{"formula": "(101) surface of α-cristobalite SiO2 with 4.9 Q³ silanols/nm²", "case": "band of the bend of OH bonded to Si (mixed with the motion of the slab's own bonds; one mode per cell) at the reacting site before the step O-HfCl3* + H2 → O-HfHCl2* + HCl (earlier: HfCl4 binds at O-H and loses Cl as HCl), 1.6 nm² per periodic cell", "xc": "HSE06-D3(BJ)", "remark": "such values missed their lab check in r2SCAN+rVV10; less sure, as it couples to atoms that were held", "harmonic frequency [cm^-1]": 862}
{"formula": "B4 zinc oxide", "case": "pair made of interstitial Li and a Cu-on-Zn substitution, charge 0, Cs symmetry, local vibrational mode: the 3rd highest of 7", "xc": "PBEsol at r²SCAN's lattice", "remark": "its lab check passed, but had no case like this", "harmonic vibrational frequency [cm^-1]": 617}